Compound  System  Functional  Remark  Log10 of the equilibrium fractional coverage by the intact molecule, ignoring reactions (250 °C)
amorphous HfO2 surface with 6.7 OH per nm², after dissociative adsorption Mo(cht)(CO)3 → Mo(cht)(CO)2* + CO  H2 adsorbed, surface cell area 1.19 nm², p = 10 Pa  transition-state theory on ωB97M-V//r²SCAN+rVV10  not checked against measurements; one patch of a glass that a learned potential made; the precursor's own reaction is doubtful; the reference surface relaxed to a lower form  -7.9